{"compound": "Mg₄PtBi", "space_group": "C2/c, #15", "method": "r2SCAN", "interband ε2 (0.5 eV)": 45, "interband ε2 (0.75 eV)": 37, "interband ε2 (1 eV)": 34, "interband ε2 (1.25 eV)": 34, "interband ε2 (1.5 eV)": 28, "interband ε2 (2 eV)": 20}
{"compound": "Mg₂Zn₃Ga₈", "space_group": "C2/m, #12", "method": "r2SCAN", "interband ε2 (3 eV)": 16, "interband ε2 (5 eV)": 3.2}
{"compound": "TcBe₂₂", "space_group": "Fd3̄m, #227", "method": "r2SCAN", "interband ε2 (0.5 eV)": 54, "interband ε2 (0.75 eV)": 38, "interband ε2 (1 eV)": 28, "interband ε2 (1.25 eV)": 28, "interband ε2 (1.5 eV)": 25, "interband ε2 (2 eV)": 21}
{"compound": "Sr₆Zn₅Ga", "space_group": "Cmmm, #65", "method": "r2SCAN", "interband ε2 (0.5 eV)": 67, "interband ε2 (0.75 eV)": 46, "interband ε2 (1 eV)": 21, "interband ε2 (1.25 eV)": 12, "interband ε2 (1.5 eV)": 10, "interband ε2 (2 eV)": 12}
{"compound": "Y₃Mg₉Rh₂", "space_group": "Immm, #71", "method": "r2SCAN", "interband ε2 (3 eV)": 8.1, "interband ε2 (5 eV)": 5.4}
{"compound": "ScPd₃Au₃", "space_group": "R3̄, #148", "method": "r2SCAN", "interband ε2 (3 eV)": 15, "interband ε2 (5 eV)": 6.5}
{"compound": "Ta₆CN", "space_group": "P3̄1c, #163", "method": "r2SCAN", "interband ε2 (0.5 eV)": 73, "interband ε2 (0.75 eV)": 42, "interband ε2 (1 eV)": 39, "interband ε2 (1.25 eV)": 29, "interband ε2 (1.5 eV)": 27, "interband ε2 (2 eV)": 24}
{"compound": "PrNi₅", "space_group": "P6/mmm, #191", "method": "r2SCAN", "interband ε2 (0.5 eV)": 78, "interband ε2 (0.75 eV)": 51, "interband ε2 (1 eV)": 45, "interband ε2 (1.25 eV)": 36, "interband ε2 (1.5 eV)": 30, "interband ε2 (2 eV)": 24}
{"compound": "La₈P₃SeS₄", "space_group": "R3̄m, #166", "method": "r2SCAN+rVV10", "interband ε2 (0.5 eV)": 12, "interband ε2 (0.75 eV)": 3.0, "interband ε2 (1 eV)": 1.1, "interband ε2 (1.25 eV)": 0.70, "interband ε2 (1.5 eV)": 0.54, "interband ε2 (2 eV)": 0.93}
{"compound": "Ba₅LaPd₄", "space_group": "C2/m, #12", "method": "r2SCAN", "interband ε2 (3 eV)": 8.1, "interband ε2 (5 eV)": 2.9}
{"compound": "Sc₆As₃P₂S", "space_group": "C2/m, #12", "method": "r2SCAN", "interband ε2 (3 eV)": 11, "interband ε2 (5 eV)": 8.8}
{"compound": "SrHfAs₂", "space_group": "R3̄m, #166", "method": "r2SCAN", "interband ε2 (0.5 eV)": 1.3, "interband ε2 (0.75 eV)": 0.29, "interband ε2 (1 eV)": 3.1, "interband ε2 (1.25 eV)": 17, "interband ε2 (1.5 eV)": 20, "interband ε2 (2 eV)": 15}
{"compound": "Sc₃Rh₂Al₉", "space_group": "Immm, #71", "method": "r2SCAN", "interband ε2 (3 eV)": 15, "interband ε2 (5 eV)": 11}
{"compound": "Au5Ga4", "space_group": "I4/m", "method": "r2SCAN", "interband ε2 (0.5 eV)": 89, "interband ε2 (0.75 eV)": 73, "interband ε2 (1 eV)": 58, "interband ε2 (1.25 eV)": 33, "interband ε2 (1.5 eV)": 26, "interband ε2 (2 eV)": 20}
{"compound": "Hf₅NbC₅", "space_group": "C2/m, #12", "method": "r2SCAN", "interband ε2 (3 eV)": 12, "interband ε2 (5 eV)": 9.4}
{"compound": "Fe2PtGe", "space_group": "P4/mmm", "method": "r2SCAN", "interband ε2 (0.5 eV)": 38, "interband ε2 (0.75 eV)": 31, "interband ε2 (1 eV)": 26, "interband ε2 (1.25 eV)": 23, "interband ε2 (1.5 eV)": 21, "interband ε2 (2 eV)": 14}